Simulation summary

Formula, Space group, Case, Method, Remark, Result
PtAu2, P-3m1, "(10-11) surface, 11.6 Å film", r2SCAN, -, mean distance to the nearest neighbour 2.768 Å; distance between the film's outermost nuclei 10.86 Å; shortest distance between two atoms 2.706 Å
CaY2Au2CuIn3(110) surface, "Amm2, orthorhombic", 7.1 Å film, r2SCAN, -, work function 3.3 eV
Mg2Al2S3Te2, "P-3m1, trigonal", -, rVV10, -, hole mass (harmonic mean over directions) 0.344 m_e; shear modulus (Hill average) 20.16 GPa; Young's modulus (Hill average) 51.22 GPa; elastic constant C11 85.10 GPa; elastic constant C12 30.31 GPa
La4GeAsS2, P2/m, "neutral As vacancy, 32-atom cell", r2SCAN, -, density of states within about 0.4 eV of the Fermi level 0.386 states/eV per atom
Al3Ga2N3As2, C2, -, MS-PBEl, -, volume 15 Å³/atom
intermetallic CaPtCuGa2(100) surface, "P4/nmm, tetragonal", 4.3 Å film, HSE06, "doubtful: the cells may differ in a second way, such as a distortion that only some of them made, so their differences needn't come from the stated change", density of states within about 0.2 eV of the Fermi level 0.518 states/eV per atom
calcium palladium antimonide Ca2Pd3Sb2, "C2/m, monoclinic", "(100) surface, 14.9 Å film", r²SCAN+SOC, -, density of states within about 0.2 eV of the Fermi level 0.451 states/eV per atom
TaW3S2Se6, "P-6m2, hexagonal", "point defect Sb_{Se} (site 2 of 3), 16.7% Sb", HSE06+D3(BJ), -, density of states within about 0.4 eV of the Fermi level 0.273 states/eV per atom
ZrTi3C2Se2, P3m1, "neutral Se-on-Ti antisite (site 1 of 3), 32-atom cell, from the pure elements", MACE-MPA-0 (machine-learned potential), -, formation energy 4.8 eV
intermetallic LaRuIrGa2(100) surface, "I-4m2, tetragonal", 8.7 Å film, r2SCAN, -, work function 4.2 eV
manganese nickel sulfide MnNi3S4, "P-43m, cubic", "point defect As_{S}, 1 in 16", HSE06, -, substitution energy 0.7 eV
Zr6CN, "P-31c, trigonal", "point defect P_{N}, 1 in 4", r²SCAN+rVV10, -, density of states within about 0.4 eV of the Fermi level 0.810 states/eV per atom
intermetallic Zn2InAl2, -, "(100) slab, about 10 Å thick (on the ordered crystal's own axes), with Tl for the outermost In", r2SCAN, -, work function 4.3 eV
SnGeTe2, Cmcm, -, HSE06, -, calculated band gap 0.0 eV
KTlCl2, P4/mmm, "Rb substituting for K, 1 in 8", r2SCAN, -, lattice constant a 5.396 Å; lattice constant c 3.812 Å; mean distance from the doped site to its 8 nearest neighbours 3.353 Å; change in volume per atom 0.752 %
intermetallic Pt2Ag3, "I4/mmm, tetragonal", -, EAM (force field), -, bulk modulus 150 GPa